Simulation summary

the gas-phase abstraction MoH2(EtCp)2 + H → MoH(EtCp)2 + H2 by PBE0-D3(BJ)//ωB97X-D3(BJ) (remark: the same calculation in ωB97M-V missed its lab check on transition metals' reaction enthalpies) -> 298 K reaction enthalpy -144.5 kJ/mol
gas-phase conversion of Sn(NH₂)₂Cl₂ to Sn(NH₂)₃Cl via protonolysis by NH₃ with release of HCl by ωB97M-V//ωB97X-D3(BJ) -> 298 K reaction enthalpy 80.7 kJ/mol, ΔG of reaction at 100 °C and 1 bar 82.1 kJ/mol, ΔG of reaction at 200 °C and 1 bar 82.4 kJ/mol, ΔG of reaction at 300 °C and 1 bar 82.5 kJ/mol, ΔG of reaction at 400 °C and 1 bar 82.5 kJ/mol
gas-phase ligand exchange SiH3N(CH3)2 + Si(CH3)3(N(CH3)2) → SiH2(N(CH3)2)2 + SiH(CH3)3 by PW6B95-D3(BJ)//ωB97X-D3(BJ) (remark: not checked against measurements) -> 298 K reaction enthalpy -15.7 kJ/mol